monoclinic Ga2InAs2Sb [#8], neutral H interstitial, 36-atom supercell by HSE06 => calculated widest gap near the Fermi level 0.707 eV, calculated gap between filled and empty levels 0.000 eV
orthorhombic Al3BP3As [#25], C on the As site, substituted fraction x = 1/4 by LDA (remark: doubtful: it includes the strain energy of another functional's geometry) => substitution energy 1.4 eV
Nb4V2C3, (10-10) film, about 9 Å thick ({11-20} on the underlying hexagonal axes) by GGA-PBEsol => calculated band gap 0.0 eV
tetragonal InCuPd2 [#139] by r2SCAN+SOC => volume 15 Å³/atom
rhombohedral Ti2MgC [#160], N on the C site, substituted fraction x = 1/7 by HSE06 => substitution energy -1.9 eV
Re6Fe6AlGa3 [Fmm2] by PBEsol+DMFT => largest lasting moment of a d shell in the paramagnet 2.209 μB, largest instantaneous moment of a d shell 2.546 μB
La3RhAg2In3 [P-62m] by GGA-PBEsol (remark: without LO-TO splitting) => highest zone-center phonon 169 cm-1
rhombohedral ordered In0.2Al0.8P0.6Sb0.4 [#160], Sn on the In site, substituted fraction x = 1/4 by HSE06 => calculated widest gap near the Fermi level 0.597 eV, calculated gap between filled and empty levels 0.000 eV
monoclinic KN2O2SF5 [#11], Cl on the S site, substituted fraction x = 1/4 by LDA (remark: doubtful: it includes the strain energy of another functional's geometry) => substitution energy 7.6 eV
rhombohedral Al2Nb2Ti3C3 [#166], neutral native C interstitial, 40-site supercell, all Δμ = 0 relative to the elemental phases by PET-MAD-S 1.6 (machine-learned potential) => formation energy 0.9 eV
(001)-oriented orthorhombic Ti2NiO5 surface [#63], 9.8 Å thick by HISS => calculated band gap 4.4 eV
Sc3Pt2, (10-10) film, about 12 Å thick, with Ag for the outermost Pt by HSE06 => calculated band gap 0.0 eV
(101)-oriented tetragonal Ga2Co4Mn2C surface [#139], 12.6 Å thick by HSE06 (remark: doubtful) => work function 4.5 eV
hexagonal NiRu3Mo2 [#187], W on the Mo site, dopant: W, 25% by r²SCAN => density of states within about 0.4 eV of the Fermi level 1.020 states/eV per atom, spin polarisation near the Fermi level -12.86 %
rhombohedral ZnK2Cs2Sb2 [#166], Ge on the Sb site, substituted fraction x = 1/8 by LDA (remark: doubtful: it includes the strain energy of another functional's geometry) => substitution energy 1.9 eV
(100)-oriented tetragonal MgCs2Cl4 surface [#139], 10.1 Å thick by rev-vdW-DF2 (remark: doubtful: it includes the strain energy of another functional's geometry) => surface energy 0.3 J/m2
(110)-oriented tetragonal Al2NiTi surface [#123], 10.0 Å thick by GGA-PBEsol => density of states within about 0.2 eV of the Fermi level 0.766 states/eV per atom
hexagonal AlCu3 [#194], neutral H interstitial, 24-atom supercell by HSE06 => density of states within about 0.4 eV of the Fermi level 0.225 states/eV per atom
YbCr2Si2 [I4/mmm], (100) surface, 3.7 Å film by PBEsol+SOC => surface energy 2.0 J/m2
(10-10)-oriented trigonal Mo6Ta2Ti surface [#162], 13.3 Å thick by r2SCAN+SOC => density of states within about 0.2 eV of the Fermi level 0.766 states/eV per atom
trigonal SnAgLu [#157], Bi on the Sn site (next to 3 Ag and 6 Lu), substituted fraction x = 1/9 by HSE06 => density of states within about 0.4 eV of the Fermi level 0.182 states/eV per atom
monoclinic InTe [#12], neutral In vacancy (site 1 of 3), 36-atom supercell by HSE06+D3(BJ) (remark: doubtful) => net spin moment of the cell 1 μB
SnSi3Ge4 [Fmm2], In substituting for Sn, 1 in 4 by r²SCAN => substitution energy 0.4 eV
rhombohedral SnNiF6 [#148], Pt on the Sn site, substituted fraction x = 1/4 by GGA-PBEsol => net spin moment of the cell 8 μB, largest spin moment on one atom 1.688 μB